Calculated properties

Q: What does MEAM (force field) give for MnFeCo (I4mm) (+1% uniaxial strain parallel to [100])?
A: The energy relative to the unstrained cell is 0.139 meV/atom and the uniaxial stress, positive in tension is 0.377 GPa.

Task: estimate the LDA result for FeCo2Ni (C2/m) (+3% [010] uniaxial strain, lateral dimensions fixed).
Answer: density of states within about 0.2 eV of the Fermi level 1.133 states/eV per atom, mean Fermi velocity 2.530 10⁵ m/s, spin polarisation near the Fermi level -70.19 % and largest spin moment on one atom 2.659 μB